Simulation summary

According to r2SCAN+rVV10, the band of the rock of NH2 bonded to Al (6 modes per cell) at the reacting site before the step N-H* + HfCl4 → N-HfCl3* + HCl on saturated AlN(101̄0) with one Al–NH₂ bond per topmost Al and one N–H bond per topmost N (0.9 nm² supercell) has a min. harmonic freq. in the band of 730 cm-1 and a maximum harmonic wavenumber among the band's modes of 756 cm-1.

At the optB88-vdW//rev-vdW-DF2 level, H loss from CH₃CCHCCH₂* to give CH₂CCHCCH₂* and H* on the Al-terminated (100) facet of RuAl already carrying 7.4 Al adatoms per nm² (1.07 nm² surface supercell) (remark: the same calculation in rev-vdW-DF2 missed its lab check on clean surfaces' barriers) shows a reaction barrier measured from the adsorbed reactant of 1.35 eV, an E_TS − E(separately adsorbed products) of 1.15 eV and a TS energy shift, covered minus clean surface, gas-referenced of -0.38 eV.

According to ωB97M-V with measured sublimation enthalpies, the reaction W((CH3)3CN)2(N(CH3)2)2(g) → W(s) + 2 CH3C(CH2)CH3(g) + 2 C2H2(g) + 5 H2(g) + 2 N2(g) (remark: this method missed its lab check) has an enthalpy change of the reaction at 298 K of 6.29 eV.

According to rev-vdW-DF2 on r2SCAN+rVV10 geometries, one Sc atom on free-standing monolayer 1T-PtSe2 with one Pt vacancy (remark: not checked against measurements; may not be converged; the atom pulls one of the sheet's from its place; from below, a trap on the path costs more to leave; leaving the opening costs more) has an out-of-plane diffusion barrier across the sheet from the top side, from the landing site of 3.92 eV and a penetration barrier from below, relative to the landing site of 0.20 eV.

According to HSE06 at r2SCAN's lattice, the Si–Al complex (Si_Y–Al_Y) in cubic Y₂O₃ in Ia3̄, cubic (charge +1, C1 symmetry, local vibrational mode: the highest of 5, mainly a stretch of O-Si) (remark: its lab check passed, but had no case like this) has a harmonic vibrational frequency of 839 cm-1.

At the ωB97M-V//ωB97X-D3(BJ) level, the gas-phase reaction Rh(C₂H₄)₂(acac) + Si₂H₆ → Rh(C₂H₄)₂(SiH₃)₂(acac) (acac: acetylacetonate) (remark: this method missed its lab check on transition metals' reaction enthalpies) shows an enthalpy of reaction at 298 K of -59.7 kJ/mol, a Gibbs free energy of the products relative to the reactants at 100 °C and 1 bar of 7.2 kJ/mol, a Gibbs free energy of the products relative to the reactants at 200 °C and 1 bar of 25.2 kJ/mol, a Gibbs free energy of the products relative to the reactants at 300 °C and 1 bar of 43.1 kJ/mol and a Gibbs free energy of the products relative to the reactants at 400 °C and 1 bar of 60.8 kJ/mol.

At the hybrid DFT (HSE06) level, Cl_i in a-In-Ga-Zn-O (In:Ga:Zn = 1:1:2) (at a site where it rests at charge -1 as a chloride ion, with Cl bonded to Zn at 2.42 Å, Ga at 2.54 Å, Zn at 2.61 Å, Fermi level at the conduction band minimum, against ½Cl2) (remark: a learned potential made the glass; not checked against measurements; one site in one model; includes a lasting rearrangement of the glass) shows a ΔE_f (charge -1) of -0.68 eV.

According to DFT (r2SCAN), an H that isn't a hydroxyl's at an O vacancy holding one H (charge 0; with one electron trapped on metals) in amorphous In-Ga-Zn-O (In:Ga:Zn = 3:1:1) (remark: not checked against measurements; a learned potential made the glass; such forms are almost never the stable ones; most sites may ionize in a larger cell; some sites aren't minima in HSE06; some sites have a separate and much higher structure than the next lower charge's) has a mean ¹H A_iso over 12 sites of 92 MHz, a lowest ¹H Fermi contact hyperfine coupling among 12 sites of 25 MHz, a maximum ¹H Fermi contact term among 12 sites of 257 MHz, a 1σ spread in A_iso(¹H) across 12 sites of 59 MHz, a mean isotropic hyperfine coupling constant of ¹H over the 4 sites bonded to 2 In of 81 MHz and an isotropic ¹H hyperfine coupling, mean over the 5 sites where it's bonded to 1 In and 1 Zn of 114 MHz.

According to HISS, Ga_As near the Al₂O₃/In₀.₅Ga₀.₅As(001) heterointerface on the cation-terminated face (Al₂O₃ on the lower cation-terminated (001) side of In₀.₅Ga₀.₅As, interface 2, site 0.7 Å into the In₀.₅Ga₀.₅As with a coordination shell of 2 Ga and 2 In) (remark: one site in one model; includes a wider rearrangement of the stack; the defect moves or rebonds away from this site; not converged with the cell's size; the same calculation in HSE06 missed its lab check) has a U_eff (q = +1) of -0.28 eV.

According to DFT (r2SCAN), the La–C complex (La_Hf–C_O) in baddeleyite-type HfO₂ (O site with 3 Hf ligands, mean bond length 2.08 Å, net spin moment 2 μB when the charge is +1 and 1 μB when it is 0, metastable geometry at charge 0) (remark: it has rearranged away from the named sites; one charge is never the lowest (negative U); the host also self-traps holes; such values missed their lab check) has an emission linewidth at 0 K for hole capture by the 0 charge state of 0.51 eV.

According to rev-vdW-DF2, NH2 adsorbed on Si-terminated tetragonal WSi2(112) precovered with 7.2 N per nm² (1.24 nm² cell) (remark: this method missed its lab check on clean surfaces; the surface itself rearranges) has a reaction energy of formation from gaseous NH₃ and gaseous H₂ of -1.16 eV and a shift in adsorption energy vs. the clean surface (positive if weaker) of -0.09 eV.

According to hybrid DFT (HSE06), the Li–C complex (Li_Ga–C_O) in beta-Ga₂O₃ (charge +1, spin 1/2, on the Ga site with 6 O at a mean 2.00 Å and the O site with 4 Ga at a mean 2.01 Å, about Cs symmetry, nucleus: O with 3 Ga at 1.83 to 1.88 Å, 2.62 Å from the atom with the most spin) (remark: this charge is never the stable one) has a ¹⁷O HFC principal value A_ii (lowest in magnitude) of -23.5 MHz, an intermediate-magnitude principal value of the ¹⁷O hyperfine tensor of -23.6 MHz, a largest-magnitude principal value of the ¹⁷O hyperfine tensor of -42.0 MHz and a core-polarisation term of the isotropic ¹⁷O HFCC of 4.53 MHz.